Computed values

atomic O adsorbed on bare NiSi(010), in the setting Pnma, whose b is the shortest axis, coverage 0.89 per nm²
functional: r2SCAN+rVV10
remark: the thin slab distorts; the surface is metastable, as it has a lower form; a bond of the surface opens
shortest bond from adsorbate O to surface Si: 1.70 Å

the reaction Ta(N(CH3)2)5(NH2)* → Ta(N(CH3)2)5* + NH2* on N-terminated ε-TaN(10-11)
functional: rev-vdW-DF2
remark: this method missed its lab check
activation barrier from the adsorbed reactant: 0.78 eV

the gas-phase oxidative addition Rh(CH2CHCH2)(CO) + H2O → RhH(CH2CHCH2)(OH)(CO)
functional: ωB97M-V//ωB97X-D3(BJ)
remark: this method missed its lab check on transition metals' reaction enthalpies
reaction enthalpy at 298 K: 12.7 kJ/mol
Gibbs energy of reaction at 100 °C and 1 bar: 68.7 kJ/mol
Gibbs energy of reaction at 200 °C and 1 bar: 83.6 kJ/mol
Gibbs energy of reaction at 300 °C and 1 bar: 98.4 kJ/mol
Gibbs energy of reaction at 400 °C and 1 bar: 112.8 kJ/mol

monoclinic HfO2 in P21/c, interstitial K, with the pure elements as reservoirs
functional: DFT-HSE06
remark: a lower state may be missing; not checked against measurements
formation energy with Fermi level in mid gap: 4.71 eV
most stable charge with Fermi level in mid gap: 1 e
formation energy with Fermi level at valence band top (charge +1): 1.87 eV
formation energy with Fermi level at valence band top (charge 0): 7.11 eV

an isolated pair of neutral B and Nb atoms, lowest electronic state found, spin-unrestricted
functional: scalar-relativistic CCSD(T)
remark: unlike r2SCAN's
net number of unpaired spins (0.7 Å apart): 2
net number of unpaired spins (0.8 Å apart): 2
net number of unpaired spins (0.9 Å apart): 2
net number of unpaired spins (1.2 Å apart): 0.00
net number of unpaired spins (1.3 Å apart): 0.00
net number of unpaired spins (1.4 Å apart): 0.00

gas-phase dissociative electron attachment e⁻ + TaF4(OtBu) → TaF3(OtBu) + F⁻
functional: B2GP-PLYP-D3(BJ)//ωB97X-D3(BJ)
remark: not checked against measurements
thermochemical threshold energy at 0 K: 2.77 eV

scission of IrH(PF3)3* into Ir(PF3)3* and H* on the (011) face of IrSi terminated by Si (axes b < a < c)
functional: RPBE//rev-vdW-DF2
activation barrier from the adsorbed reactant: 0.02 eV

an isolated pair of neutral Cl and Cd atoms, lowest electronic state found, relative to the separate atoms
functional: scalar-relativistic Hartree-Fock
remark: not checked against measurements
interaction energy (0.25 Å apart): 8647.9 eV
interaction energy (0.3 Å apart): 5776.3 eV
interaction energy (0.35 Å apart): 3974.0 eV
interaction energy (0.4 Å apart): 2778.7 eV
interaction energy (0.5 Å apart): 1486.3 eV
interaction energy (0.6 Å apart): 872.8 eV

cyclo[C(CH2CH2)CHCHCHCH]* + O* → cyclo[C(CHCH2)CHCHCHCH]* + OH* on Mo(110)
functional: rev-vdW-DF2
C-H distance in the transition state (breaking bond): 1.62 Å
H-O distance in the transition state (forming bond): 1.22 Å
magnitude of the transition state's imaginary frequency (rigid slab): 1304 cm-1
net Bader charge on the adsorbate in the transition state: -2.29 e
zero-point correction to the forward barrier: -0.20 eV

the gas-phase dissociative ionization e⁻ + Mo(CO)4(N2) → Mo(CO)3(N2) + CO⁺ + 2 e⁻
functional: r2SCAN-D4//ωB97X-D3(BJ)
remark: not checked against measurements
thermochemical threshold energy at 0 K: 15.53 eV

gas-phase dissociative electron attachment e⁻ + Si2H5(NiPr2) → SiH3SiH2N(CH(CH3)2)CHCH3 + CH3⁻, parent molecule: (diisopropylamino)disilane
functional: PBE0-D3(BJ)//ωB97X-D3(BJ)
remark: not checked against measurements
thermochemical threshold energy at 0 K: 3.32 eV

the aqueous equilibrium [TeOF5]⁻ + H2O ⇌ [TeOF5(OH)]²⁻ + H⁺
functional: r2SCAN-D4/SMD//B3LYP-D4 with 12 explicit outer waters
remark: the same calculation in ωB97M-V/SMD missed its lab check; the method's mean absolute error on like measurements is 2.6 log units
pKa at 25 °C: 6.8

ZrO2:Y (Pca2₁, 6.25% cation-site substitution, 1.56% of O sites vacant for charge balance), (001) film at -1% biaxial strain, one quasi-random Zr30Y2O63 cell, uniform polarization reversal through the tetragonal structure
functional: DFT-PBEsol
remark: not checked against measurements
switching barrier: 30.3 meV per formula unit
energy of the reversed state relative to the start, with the dopants left in place: 14.0 meV per formula unit
spontaneous polarization (half the charge switched along c): 51.5 μC/cm²

anatase TiO2 with 1 Ga for Ti and 1 V for Ti in 8 formula units, lowest arrangement found, stress-free, space group P-42m
functional: r2SCAN+rVV10
remark: not checked against measurements
mean bond length of Ti: 1.942 Å
effective coordination number of Ti: 5.9
mean bond length of Ga: 1.969 Å
effective coordination number of Ga: 6
mean bond length of V: 1.867 Å
effective coordination number of V: 5.9

interstitial hydrogen just below the Al/Ni-terminated (110) surface of NiAl, 1.4 H atoms/nm², most stable site up to 2.15 Å deep
functional: rev-vdW-DF2
largest displacement of a host atom: 0.16 Å
strain energy of the host lattice: 0.18 eV

gaseous TaH4, name: tantalum tetrahydride
functional: B2GP-PLYP-D3(BJ)//ωB97X-D3(BJ)
remark: not checked against measurements
vertical ionization energy: 7.85 eV
adiabatic ionization energy: 7.83 eV
vertical electron affinity: 1.05 eV
adiabatic electron affinity: 1.18 eV
anion vertical detachment energy: 1.32 eV